First-principles data

formula & symmetry & theory & atomisation energy per atom calculated with diffusion QMC [eV atom⁻¹] & expt. \\
\hline
Kurrol's salt (sodium metaphosphate) & #14 & diffusion Monte Carlo on cohesion (with LDA's fixed nodes) & 4.99 & - \\
alpha-quartz SiO2 & P3221 & diffusion Monte Carlo on cohesion (with LDA's fixed nodes) & 6.51 & cohesive energy 6.3861 eV per atom (α-quartz, 0 K) \\
α-dimagnesium silicate & - & diffusion Monte Carlo on cohesion (with LDA's fixed nodes) & 5.82 & - \\
K2PtCl6-type potassium hexahydridosilicate & - & diffusion Monte Carlo on cohesion (with LDA's fixed nodes) & 2.57 & - \\